DFT results

HgBeTe2 (space group Pna21), (010) surface, another cut | r²SCAN+rVV10 | γ_surf: 0.3 J/m^2
tetragonal Sc2GaGeO2 (space group P4/mmm), (103) surface plane | GGA-PBEsol | γ_surf: 0.9 J/m^2
orthorhombic OF2 (space group Aea2), (101) surface plane | r²SCAN+rVV10 | γ_surf: 0.1 J/m^2
tetragonal CuBe2GaTe4 (copper beryllium gallium telluride) (space group I-4), (110) surface plane | r²SCAN (remark: may be polar) | γ_surf: 0.5 J/m^2
V5MoN6 (space group P-62m), (10-11) surface | r²SCAN | γ_surf: 3.3 J/m^2
Ga7AlSb4As4 (space group Pm), (011) surface | r²SCAN+rVV10 | γ_surf: 0.9 J/m^2
Si5C2N4 (space group P63cm), (10-11) surface | r²SCAN (remark: may be polar) | γ_surf: 3.2 J/m^2
orthorhombic ordered Sn0.5Ge0.5Se0.5S0.5 (space group Pmn2_1), (001) surface plane | r²SCAN+rVV10 | γ_surf: 0.4 J/m^2
La2MgO4 (space group Pbcm), (011) surface | r²SCAN | γ_surf: 1.1 J/m^2
Be2PdSe2S (space group P-4m2), (101) surface | r²SCAN (remark: may be polar) | γ_surf: 0.7 J/m^2
orthorhombic ScVCoB6 (scandium vanadium cobalt boride) (space group Pbam), (311) surface plane, without spin polarization | r²SCAN | γ_surf: 2.4 J/m^2
trigonal Mg2CdO3 (magnesium cadmium oxide) (space group P-3m1), (10-12) surface plane | r²SCAN | γ_surf: 0.9 J/m^2
rhombohedral Y3ZrO6 (yttrium zirconium oxide) (space group R-3), (21-34) surface plane | r²SCAN | γ_surf: 1.1 J/m^2
orthorhombic Sc2O3 (scandium oxide) (space group Amm2), (100) surface plane | r²SCAN (remark: may be polar) | γ_surf: 1.3 J/m^2
hexagonal BaCa2SbN (space group P6_3/mmc), (10-10) surface plane | r²SCAN | γ_surf: 0.8 J/m^2
Cs4Ta2S11 (space group Pca21), (110) surface | r²SCAN+rVV10 | γ_surf: 0.3 J/m^2
NbMo (space group Pm-3m), (211) surface | r²SCAN | γ_surf: 3.0 J/m^2
CaIrO3-type Al2O3 (space group Cmcm), (110) surface plane | r²SCAN (remark: perhaps lowered by a distortion) | γ_surf: 0.8 J/m^2; vs measured: Al2O3 (phase not stated): mean surface energy = 0.905 J/m² (polycrystal)
tetragonal Mg2SnTe4 (magnesium tin telluride) (space group I-4), (001) surface plane | r²SCAN+rVV10 | γ_surf: 0.4 J/m^2
perovskite CdSnO3, (001) surface plane | r²SCAN | γ_surf: 1.4 J/m^2
trigonal BiSbTe4 (space group P3m1), (01-13) surface plane | r²SCAN (remark: may be polar) | γ_surf: 0.3 J/m^2
CoGe2 (space group Fm-3m), (111) surface, no spin | r²SCAN | γ_surf: 1.0 J/m^2
orthorhombic ThMnB4 (thorium manganese boride) (space group Pbam), (110) surface plane | r²SCAN | γ_surf: 2.5 J/m^2
monoclinic Si3As4O12 (space group C2), (001) surface plane | r²SCAN | γ_surf: 0.2 J/m^2